At the GGA-PBEsol level, LaGaTeSe in Pm shows a formation energy of -1.22 eV atom⁻¹.

According to PET-MAD-S 1.6 (machine-learned potential), monoclinic C3 Ge1 Si5 Sn1 in Cm, monoclinic has a formation energy of 0.25 eV atom⁻¹.

According to GGA-PBEsol, monoclinic Ag1 As1 Ge2 P2 in Cc, monoclinic has a formation energy of 0.03 eV atom⁻¹.

At the PET-OMAD-S (machine-learned potential) level, InAlGaP2As in C2 shows a formation energy of -0.35 eV atom⁻¹.

At the PET-OMat-S (machine-learned potential) level, cubic H6 K2 Mn1 in Fm-3m, cubic shows a formation energy of -0.13 eV atom⁻¹.

According to SCAN+rVV10, Ti3Nb2Al2 in R-3m has a formation energy of -0.25 eV atom⁻¹.

According to rVV10, a sheet of Ge4SSe2Te in Pm (1 layer) has a formation energy of -0.11 eV atom⁻¹.

According to GGA-PBEsol, orthorhombic Bi1 Ca1 Na3 Sb2 Sr2 in Amm2, orthorhombic has a formation energy of -0.80 eV atom⁻¹.

According to GGA-PBEsol, monoclinic Ge3 Pt12 Si1 in Cm, monoclinic has a formation energy of -0.39 eV atom⁻¹.

At the HSE level, Sc4Te3Se3 in C2 shows a formation energy of -1.64 eV atom⁻¹.

According to GGA-PBEsol, orthorhombic Fe4 Ge1 Si1 Zr1 in Cmmm, orthorhombic has a formation energy of -0.48 eV atom⁻¹.

According to MACE-MPA-0 (machine-learned potential), In2Ga3As2Sb3 in Imm2 has a formation energy of -0.18 eV atom⁻¹.

According to optB88-vdW, RbLiTeCl6 in P312 (remark: doubtful: it includes the strain energy of another functional's geometry) has a formation energy of -1.38 eV atom⁻¹.

At the MS2 level, rhombohedral Al1 Sc1 Te3 in R-3, rhombohedral (remark: doubtful: it includes the strain energy of another functional's geometry) shows a formation energy of -0.82 eV atom⁻¹.

According to MACE-MPA-0 (machine-learned potential), orthorhombic Li2 O6 Ru1 Sn1 in Pnn2, orthorhombic has a formation energy of -1.55 eV atom⁻¹.

At the PET-MAD-S 1.6 (machine-learned potential) level, Ti3Si5C8 in R3m shows a formation energy of -0.27 eV atom⁻¹.